DFT results

* InGaZnO₄ (IGZO) (#10), gallium-lithium pair (Ga_Zn–Li_Zn), Ga and Zn ordered in rows, charge +1, spin 1/2, about C1 symmetry, nucleus: In with 6 O at 2.15 to 2.26 Å, 3.11 Å from the atom with the most spin: HSE06 hybrid DFT (remark: the isotropic part lacks core polarization) ¹¹⁵In hyperfine A-tensor eigenvalue with the smallest absolute value -15.1 MHz, principal ¹¹⁵In hyperfine coupling constant of intermediate magnitude -15.5 MHz, ¹¹⁵In hyperfine A-tensor eigenvalue with the largest absolute value -16.9 MHz
* bixbyite indium oxide (#206), magnesium-molybdenum pair (Mg_In–Mo_In), charge +1, spin 1/2, on the In site with 6 O at a mean 2.18 Å and the In site with 6 O at a mean 2.19 Å, about C1 symmetry, nucleus: In with 6 O at 2.10 to 2.39 Å, 3.39 Å from the atom with the most spin: HSE06 hybrid DFT (remark: rough, as it's sensitive to the k-mesh; the isotropic part lacks core polarization) ¹¹⁵In hyperfine A-tensor eigenvalue with the smallest absolute value 56.8 MHz, principal ¹¹⁵In hyperfine coupling constant of intermediate magnitude 56.8 MHz, ¹¹⁵In hyperfine A-tensor eigenvalue with the largest absolute value 59.5 MHz